First-principles data

Compound	Case	Theory	Remark	Et − EV (0/-1, m-ZrO2) [eV]
interstitial H near the interface of monoclinic ZrO2(001) on amorphous SiO2	0.4 Å into the amorphous SiO2 from interface 1, bonded to 1 O at charge +1, bonded to 2 Zr at charge -1	TASK	one site in one model; a metastable level in HSE06; the H stays a proton, with its electrons on the stack's own atoms; its depth differs with its charge; the same calculation in HSE06 missed its lab check	2.75